Computed values

formula	symmetry	method	average Cs-site bond length (6 nearest neighbors) [Å]
monoclinic Cs₃La₃S₃Te₂Se	#8	r2SCAN	3.684
monoclinic Cs₅H₄F	#12	HSE06	3.161
monoclinic Cs₂CN₂	#12	HSE06	3.234
CsAgO2	C2/c	r2SCAN	3.114